When an O atom (bonded to 1 In and 2 Ga; 3.88 Å from the defect) at an O vacancy (charge 0; the missing O was bonded to 3 In and 1 Zn; nearest metals In at 1.7 Å, Zn at 2.0 Å, In at 2.5 Å, In at 2.9 Å and In at 2.9 Å) in InGaZnO₄ (amorphous, low density, 5.53 g/cm³) is calculated with DFT (r2SCAN) (remark: not checked against measurements; a learned potential made the glass; with the core hole its sign may differ), the initial-state contribution to the O 1s binding energy shift from the average over O atoms in the defect-free film is 0.66 eV and the O 1s binding energy shift without final-state effects, relative to the same atom in the absence of the defect is -0.09 eV.